DFT results

When ScTi2O5 [Cc] is calculated with r2SCAN+U, the bulk over shear modulus is 2.17, the longitudinal sound speed is 8.61 km/s, the transverse sound speed is 4.60 km/s, the mean sound speed is 5.14 km/s, the Debye temperature is 682 K and the minimum lattice thermal conductivity is 2.0 W/(m K).
When ordered ZnSe0.8S0.2 [P3m1] is calculated with r2SCAN, the bulk over shear modulus is 2.21, the longitudinal sound speed is 4.61 km/s, the transverse sound speed is 2.45 km/s, the mean sound speed is 2.74 km/s, the Debye temperature is 290 K and the minimum lattice thermal conductivity is 0.67 W/(m K).